Simulation summary

With r²SCAN, we obtain for Rh2ZrMg (P4/mmm) a colour CIELAB (L*) of 77, a colour CIELAB (a*) of -1, a colour CIELAB (b*) of 1 and a colour CIELAB (C*) of 2.

With r²SCAN, we obtain for Ba2Ag3AlGe4 (P-4m2) a colour CIELAB (L*) of 72, a colour CIELAB (a*) of 1, a colour CIELAB (b*) of -5 and a colour CIELAB (C*) of 5.

Calculations on Ti4Ru3Rh (Pmmm) with r²SCAN yield a colour CIELAB (L*) of 79, a colour CIELAB (a*) of 2, a colour CIELAB (b*) of -4 and a colour CIELAB (C*) of 5.

Calculations on In4Rh3Ru (P4/mmm) with r²SCAN yield a colour CIELAB (L*) of 75, a colour CIELAB (a*) of 1, a colour CIELAB (b*) of 1 and a colour CIELAB (C*) of 1.

Calculations on Sn8CuY4 (Pmm2) with r²SCAN yield a colour CIELAB (L*) of 79, a colour CIELAB (a*) of 0.00, a colour CIELAB (b*) of 1 and a colour CIELAB (C*) of 1.

Calculations on In4Mg15Ca (P4/mmm) with r²SCAN yield a colour CIELAB (L*) of 93, a colour CIELAB (a*) of 0.00, a colour CIELAB (b*) of -1 and a colour CIELAB (C*) of 1.

Calculations on VTiCAs (P6_3mc) with r²SCAN yield a colour CIELAB (L*) of 76, a colour CIELAB (a*) of 2, a colour CIELAB (b*) of 8 and a colour CIELAB (C*) of 8.

With r²SCAN, we obtain for In2Pt7MgP2 (I4/mmm) a colour CIELAB (L*) of 83, a colour CIELAB (a*) of 1, a colour CIELAB (b*) of 2 and a colour CIELAB (C*) of 2.

Calculations on Ca5InGa2 (I4/mcm) with r²SCAN yield a colour CIELAB (L*) of 83, a colour CIELAB (a*) of -5, a colour CIELAB (b*) of -1 and a colour CIELAB (C*) of 5.

With r²SCAN, we obtain for ZnAgSr (C2/m) a colour CIELAB (L*) of 86, a colour CIELAB (a*) of -3, a colour CIELAB (b*) of 0.00 and a colour CIELAB (C*) of 3.

Calculations on AuPd4Mg5 (P4/mmm) with r²SCAN yield a colour CIELAB (L*) of 85, a colour CIELAB (a*) of 6, a colour CIELAB (b*) of 3 and a colour CIELAB (C*) of 7.

With r²SCAN, we obtain for Ga2Ag4Mg3 (C2/m) a colour CIELAB (L*) of 88, a colour CIELAB (a*) of 0.00, a colour CIELAB (b*) of -1 and a colour CIELAB (C*) of 2.

Calculations on Ag2CuSc (I-4m2) with r²SCAN yield a colour CIELAB (L*) of 74, a colour CIELAB (a*) of 7, a colour CIELAB (b*) of 6 and a colour CIELAB (C*) of 9.

With r²SCAN, we obtain for Rh2SiBi (Pmc2_1) a colour CIELAB (L*) of 77, a colour CIELAB (a*) of 0.00, a colour CIELAB (b*) of 2 and a colour CIELAB (C*) of 2.

Calculations on ZnRu3Nb2 (Cmmm) with r²SCAN yield a colour CIELAB (L*) of 81, a colour CIELAB (a*) of -1, a colour CIELAB (b*) of -3 and a colour CIELAB (C*) of 3.

With r²SCAN, we obtain for antiperovskite AlCe3N (Pm-3m) a colour CIELAB (L*) of 79, a colour CIELAB (a*) of -1, a colour CIELAB (b*) of 15 and a colour CIELAB (C*) of 15.